thermal ALD of MoSi2 on Si-terminated hexagonal MoSi2(10-11) from Mo(CO)6, then SiH2I2 (doses: 10 Pa for 2 s then 100 Pa for 10 s, with 5 s purges) was studied in a mean-field microkinetic model on RPBE//rev-vdW-DF2 (worse than guessing on published processes) (remark: this model missed its lab check; the model has no sink for the precursor's carbon, so any that stays limits growth; saturation is unsure, as dense layers rebuild the surface; no growth of MoSi2; that may be false, as this functional puts deposition too far uphill), where its net Mo growth per cycle at 400 °C equals 0.00 atoms/nm² and its net Si growth per cycle at 400 °C equals 0.00 atoms/nm².